Calculated properties

r²SCAN predicts that GeBr2 in No. 164 has an electronic permittivity of 5.22, a lowest optical vibration at Γ of 13 cm⁻¹ and a highest vibration at Γ, with the longitudinal shift of 211 cm⁻¹.